With PBE, we obtain for LiPSe2 (P4/mmm) a mean Fermi velocity of 4.267 10⁵ m/s, a shear modulus (Hill average) of 35.69 GPa, a Young's modulus (Hill average) of 89.98 GPa, an energy relative to the Cc structure of 189.8 meV/atom, a Poisson's ratio (Hill average) of 0.261 and a longitudinal speed of sound in a polycrystal of 4.978 km/s. Calculations on Cu2Al2S3Se (C2) with PBEsol yield a density of 3.905 g/cm³, a mean distance to the nearest neighbour of 2.289 Å, a lattice constant b of 5.343 Å, a lattice constant c of 5.340 Å and a β of the conventional cell of 116.5 °. Calculations on Al2CS (R3m) with optB86b-vdW yield a calculated smallest direct gap of 1.791 eV. With LDA, we obtain for a 2D form of Sn2Ge2Se5S3 (+2.4% biaxial strain in its plane) (remark: doubtful) an electron affinity of 6.01 eV.